DFT results

Within harmonic transition-state theory on rev-vdW-DF2, the reaction CNC(CH2)NC* → CH2CNC* + CN* on Ni(111) (remark: this method missed its lab check on barriers) is found to have a lg(k_fwd/s⁻¹) at 200 °C of -1.5, a lg(k_fwd/s⁻¹) at 300 °C of 1.0, a lg(k_fwd/s⁻¹) at 400 °C of 2.8 and a 300 °C reverse rate constant per site at unit coverages, log10(k/s⁻¹) of 7.0.
the reaction MoF* + H* → Mo* + HF* on Mo/Si-terminated tetragonal MoSi2(110) was studied in harmonic transition-state theory on RPBE//rev-vdW-DF2 (remark: the saddle is only one stage's, and another may be higher; DFT didn't follow the whole path), where its common logarithm of the rate constant of the forward reaction in s⁻¹ per site, at 200 °C and unit coverages equals -6.5, its common logarithm of the rate constant of the forward reaction in s⁻¹ per site, at 300 °C and unit coverages equals -2.9, its common logarithm of the rate constant of the forward reaction in s⁻¹ per site, at 400 °C and unit coverages equals -0.4 and its 300 °C reverse rate constant per site at unit coverages, log10(k/s⁻¹) equals 13.1.